Calculated properties

crystal & space group & system & method & surface energy [J/m²] \\
\hline
Ni$_2$Al$_5$(11-20) slab & R-3m & 5.6 Å thick layer & DFT (LDA) & 1.5 \\